Calculated properties

Ta2RuCoSi2(11-20) (R-3m), 7.8 Å film by r2SCAN meta-GGA -> specific surface energy 2.09 J/m²